First-principles data

According to r2SCAN+rVV10, MoRuCoAl9 (R3) has a largest local magnetic moment (spin contribution) of 1.362 Bohr magnetons.